Calculated properties

Compound & Space group & Method & Result \\
\hline
ordered Ba$_{0.5}$Sr$_{0.5}$Sn$_{2}$ & F$\bar{4}$3m & r2SCAN meta-GGA & interband ε2 (3 eV) 10; interband ε2 (5 eV) 5.1 \\
VNb$_{3}$C$_{2}$P$_{2}$ & P3m1 & r2SCAN meta-GGA & interband ε2 (0.5 eV) 54; interband ε2 (0.75 eV) 42; interband ε2 (1 eV) 39; interband ε2 (1.25 eV) 32; interband ε2 (1.5 eV) 23; interband ε2 (2 eV) 20 \\
TiTa3Cr8 & P3m1 & r2SCAN meta-GGA & interband ε2 (3 eV) 24; interband ε2 (5 eV) 13 \\
InZn$_{3}$Hf$_{2}$ & Fmmm & r2SCAN meta-GGA & interband ε2 (0.5 eV) 38; interband ε2 (0.75 eV) 27; interband ε2 (1 eV) 23; interband ε2 (1.25 eV) 24; interband ε2 (1.5 eV) 22; interband ε2 (2 eV) 17 \\
Ba2CuAu & Pmc21 & r2SCAN meta-GGA & interband ε2 (0.5 eV) 52; interband ε2 (0.75 eV) 37; interband ε2 (1 eV) 32; interband ε2 (1.25 eV) 25; interband ε2 (1.5 eV) 16; interband ε2 (2 eV) 12 \\
AgPt$_{4}$Fe & P4/mmm & r2SCAN meta-GGA & interband ε2 (0.5 eV) 54; interband ε2 (0.75 eV) 41; interband ε2 (1 eV) 39; interband ε2 (1.25 eV) 36; interband ε2 (1.5 eV) 33; interband ε2 (2 eV) 23 \\
Sn$_{2}$NiZr$_{3}$Hf$_{3}$ & P$\bar{6}$2m & r2SCAN meta-GGA & interband ε2 (3 eV) 12; interband ε2 (5 eV) 9.6 \\
MnRhCuGa & F-43m & r2SCAN meta-GGA & interband ε2 (3 eV) 15; interband ε2 (5 eV) 8.6 \\
Al$_{2}$Sc & Cmmm & r2SCAN meta-GGA & interband ε2 (0.5 eV) 56; interband ε2 (0.75 eV) 44; interband ε2 (1 eV) 43; interband ε2 (1.25 eV) 31; interband ε2 (1.5 eV) 30; interband ε2 (2 eV) 22 \\
filled skutterudite PrRu4Sb12 & - & r2SCAN meta-GGA & interband ε2 (0.5 eV) 11; interband ε2 (0.75 eV) 3.5; interband ε2 (1 eV) 7.2; interband ε2 (1.25 eV) 24; interband ε2 (1.5 eV) 17; interband ε2 (2 eV) 19 \\
LaPdCuAl5 & Imm2 & r2SCAN meta-GGA & interband ε2 (0.5 eV) 45; interband ε2 (0.75 eV) 27; interband ε2 (1 eV) 26; interband ε2 (1.25 eV) 24; interband ε2 (1.5 eV) 28; interband ε2 (2 eV) 30 \\
Ag$_{4}$Mg$_{7}$La$_{3}$ & C2/m & r2SCAN meta-GGA & interband ε2 (3 eV) 5.5; interband ε2 (5 eV) 4.4 \\
Al$_{3}$AuTi$_{2}$ & P6$_{3}$/mmc & r2SCAN meta-GGA & interband ε2 (0.5 eV) 65; interband ε2 (0.75 eV) 45; interband ε2 (1 eV) 30; interband ε2 (1.25 eV) 24; interband ε2 (1.5 eV) 25; interband ε2 (2 eV) 21 \\
Sn$_{4}$InAu$_{3}$Ba$_{2}$ & P$\bar{4}$m2 & r2SCAN meta-GGA & interband ε2 (0.5 eV) 63; interband ε2 (0.75 eV) 27; interband ε2 (1 eV) 20; interband ε2 (1.25 eV) 13; interband ε2 (1.5 eV) 16; interband ε2 (2 eV) 20 \\
Rh$_{2}$Zr$_{3}$Y$_{2}$ & C2/m & r2SCAN meta-GGA & interband ε2 (3 eV) 14; interband ε2 (5 eV) 7.8 \\
Y3Zn3Al8 & Immm & r2SCAN meta-GGA & interband ε2 (0.5 eV) 68; interband ε2 (0.75 eV) 57; interband ε2 (1 eV) 42; interband ε2 (1.25 eV) 41; interband ε2 (1.5 eV) 34; interband ε2 (2 eV) 31 \\
CuPt$_{2}$Ba$_{2}$ & Immm & r2SCAN meta-GGA & interband ε2 (0.5 eV) 19; interband ε2 (0.75 eV) 21; interband ε2 (1 eV) 21; interband ε2 (1.25 eV) 18; interband ε2 (1.5 eV) 16; interband ε2 (2 eV) 11 \\
SrTcMnP2 & I-4m2 & r2SCAN meta-GGA & interband ε2 (0.5 eV) 19; interband ε2 (0.75 eV) 18; interband ε2 (1 eV) 19; interband ε2 (1.25 eV) 17; interband ε2 (1.5 eV) 18; interband ε2 (2 eV) 15 \\
CaIr4Si3 & P4/mmm & r2SCAN meta-GGA & interband ε2 (0.5 eV) 70; interband ε2 (0.75 eV) 43; interband ε2 (1 eV) 24; interband ε2 (1.25 eV) 16; interband ε2 (1.5 eV) 9.2; interband ε2 (2 eV) 13 \\
AlZn$_{2}$Sr & Cmcm & r2SCAN meta-GGA & interband ε2 (3 eV) 13; interband ε2 (5 eV) 3.7 \\
Al$_{2}$GaAgSr & Imm2 & r2SCAN meta-GGA & interband ε2 (3 eV) 14; interband ε2 (5 eV) 4.8 \\
ZnZr$_{2}$As & P2$_{1}$/m & r2SCAN meta-GGA & interband ε2 (0.5 eV) 29; interband ε2 (0.75 eV) 26; interband ε2 (1 eV) 22; interband ε2 (1.25 eV) 23; interband ε2 (1.5 eV) 21; interband ε2 (2 eV) 16 \\
Nb$_{3}$C$_{2}$ & R$\bar{3}$c & r2SCAN meta-GGA & interband ε2 (0.5 eV) 24; interband ε2 (0.75 eV) 26; interband ε2 (1 eV) 36; interband ε2 (1.25 eV) 33; interband ε2 (1.5 eV) 28; interband ε2 (2 eV) 28 \\
AuAgTi & P4/nmm & r2SCAN meta-GGA & interband ε2 (3 eV) 12; interband ε2 (5 eV) 6.2 \\
ZnCe & Pm$\bar{3}$m & r2SCAN meta-GGA & interband ε2 (0.5 eV) 48; interband ε2 (0.75 eV) 42; interband ε2 (1 eV) 47; interband ε2 (1.25 eV) 36; interband ε2 (1.5 eV) 24; interband ε2 (2 eV) 21 \\
Zn$_{7}$Ni & Fm$\bar{3}$m & r2SCAN meta-GGA & interband ε2 (0.5 eV) 44; interband ε2 (0.75 eV) 20; interband ε2 (1 eV) 23; interband ε2 (1.25 eV) 33; interband ε2 (1.5 eV) 34; interband ε2 (2 eV) 20 \\
W$_{2}$Zr$_{2}$C$_{3}$ & C2/m & r2SCAN meta-GGA & interband ε2 (0.5 eV) 51; interband ε2 (0.75 eV) 33; interband ε2 (1 eV) 26; interband ε2 (1.25 eV) 21; interband ε2 (1.5 eV) 18; interband ε2 (2 eV) 15 \\
Ga$_{4}$Ir$_{5}$Y$_{2}$ & Fmmm & r2SCAN meta-GGA & interband ε2 (0.5 eV) 78; interband ε2 (0.75 eV) 72; interband ε2 (1 eV) 36; interband ε2 (1.25 eV) 26; interband ε2 (1.5 eV) 19; interband ε2 (2 eV) 16 \\
HfInTe$_{2}$ & R3m & r2SCAN+rVV10 & interband ε2 (3 eV) 9.8; interband ε2 (5 eV) 11 \\
ZnRhMg$_{2}$ & Cmcm & r2SCAN meta-GGA & interband ε2 (0.5 eV) 47; interband ε2 (0.75 eV) 40; interband ε2 (1 eV) 28; interband ε2 (1.25 eV) 22; interband ε2 (1.5 eV) 17; interband ε2 (2 eV) 17 \\
GaZrGe & Cmcm & r2SCAN meta-GGA & interband ε2 (3 eV) 20; interband ε2 (5 eV) 12 \\
NiCu$_{3}$S$_{4}$ & I$\bar{4}$2m & r2SCAN meta-GGA & interband ε2 (3 eV) 2.7; interband ε2 (5 eV) 1.7 \\